Simulation summary

Calculations on a Fe–Ca defect pair (Fe(Ga)–Ca(Ga)) in hexagonal gallium nitride (charge -1, spin 5/2, about Cs symmetry, nucleus: Ga with 4 N at 1.94 to 1.95 Å, 3.15 Å from the atom with the most spin, mean of 2 alike) with r2SCAN on HSE06 geometries yield a quadrupole coupling eQVzz/h of ⁶⁹Ga of -1.52 MHz and a net spin on the atom (in its Voronoi cell) of 0.009 electrons.